Simulation summary

AuNaC₂N₂ (#148), +1% biaxial strain in the (0001) plane by r²SCAN → perpendicular strain ε_⊥ along the (0001) normal -0.489 %
Cu₃TeS₃Cl (#160), -0.8% biaxial strain in the (0001) plane by GGA-PBE → perpendicular strain ε_⊥ along the (0001) normal 0.571 %
ordered CdS₀.₅Se₀.₅ (#156), -1% biaxial strain in the (0001) plane by GGA-PBEsol → perpendicular strain ε_⊥ along the (0001) normal 0.913 %
α-titanium (#194), +1% biaxial strain in the (0001) plane by GGA-PBE → perpendicular strain ε_⊥ along the (0001) normal -0.856 %
ordered AlAs₀.₅Sb₀.₅ (#160), +1% biaxial strain in the (0001) plane by GGA-PBEsol → perpendicular strain ε_⊥ along the (0001) normal -0.543 %
ordered Sn₀.₆Ge₀.₂Si₀.₂ (#160), -1% biaxial strain in the (0001) plane by GGA-PBE → perpendicular strain ε_⊥ along the (0001) normal 0.602 %
MoW₂NbS₈ (#156), -1.5% biaxial strain in the (0001) plane by r2SCAN+D3(BJ) → perpendicular strain ε_⊥ along the (0001) normal 0.493 %
bismuth iron oxide (#161), +1% biaxial strain in the (0001) plane by GGA-PBEsol (remark: not the ground state) → perpendicular strain ε_⊥ along the (0001) normal -0.888 %
Zr₂Hf₃C₂N₃ (#160), +0.8% biaxial strain in the (0001) plane by GGA-PBE → perpendicular strain ε_⊥ along the (0001) normal -0.484 %
ReVMo₂S₈ (#187), -1% biaxial strain in the (0001) plane by PBE+D3(BJ) → perpendicular strain ε_⊥ along the (0001) normal 0.481 %
WMo3S8 (P-6m2), +0.5% biaxial strain in the (0001) plane by PBE+D3(BJ) → perpendicular strain ε_⊥ along the (0001) normal -0.165 %
Al₃Ba₃SiGe₂ (#155), +3% biaxial strain in the (0001) plane by GGA-PBE → perpendicular strain ε_⊥ along the (0001) normal -1.838 %
Sn₃Ge₂C (#156), -1.2% biaxial strain in the (0001) plane by rev-vdW-DF2 → perpendicular strain ε_⊥ along the (0001) normal 0.293 %
ordered W₀.₅Mo₀.₅Te₂ (#187), -0.8% biaxial strain in the (0001) plane by rev-vdW-DF2 → perpendicular strain ε_⊥ along the (0001) normal 0.394 %
MoWS₂Te₂ (#187), +1.6% biaxial strain in the (0001) plane by rVV10 → perpendicular strain ε_⊥ along the (0001) normal -0.808 %
ZnCdMgO₃ (#156), +1% biaxial strain in the (0001) plane by GGA-PBEsol → perpendicular strain ε_⊥ along the (0001) normal -1.119 %